First-principles data

## hafnium triselenide (HfSe3) in P21/m, (10-2) surface plane
r²SCAN+rVV10 results
surface energy: 0.4 J m⁻²

## LaGd2Ni9 in R-3m, (01-18) surface plane
r2SCAN results
surface energy: 1.6 J m⁻²

## MnAl5 in P-62m, (11-21) surface
r2SCAN results
surface energy: 1.1 J m⁻²

## CsTbZnSe3 in Cmcm, (110) surface
r2SCAN results
surface energy: 0.4 J m⁻²

## CuGe2As3 in Cc, (100) surface
r2SCAN results
surface energy: 0.7 J m⁻²

## Ta2V3Si in P63/mmc, (20-23) surface plane
r2SCAN results
surface energy: 2.9 J m⁻²

## AgZnInTe3 in Cm, (112) surface plane
r2SCAN results
surface energy: 0.3 J m⁻²

## ZrAu3 in Pmmn, (011) surface plane
r2SCAN results
surface energy: 1.2 J m⁻²

## ordered Hf0.8Zr0.2C in I4/m, (001) surface plane
r2SCAN results
surface energy: 1.8 J m⁻²

## CuAuInAlTe4 in I-4, (123) surface plane
r²SCAN+rVV10 results
remark: may be polar
surface energy: 0.5 J m⁻²

## Ni2Co3O8 in Imm2, (103) surface plane
r2SCAN results
remark: may be polar
surface energy: 1.4 J m⁻²

## BaAg5In in I-4m2, (101) surface plane
r2SCAN results
surface energy: 0.7 J m⁻²